Calculated properties

LDA run on fluorite-type HgF2 finished: Poisson's ratio (Hill average) = 0.422
PET-OMat-S (machine-learned potential) run on Cu5NiSn2 (space group Amm2), -2% equibiaxial strain in (010) finished: energy relative to the unstrained cell = 5.857 meV/atom, mean in-plane stress, positive in tension = -3.178 GPa
rVV10 run on GeBi2Ga2S7 (space group P-3m1) finished: formation energy = -0.5 eV per atom
PW91 run on ordered In0.8Al0.2As0.6Sb0.4 (space group Cm) (remark: doubtful: it includes the strain energy of another functional's geometry) finished: formation energy = -0.2 eV per atom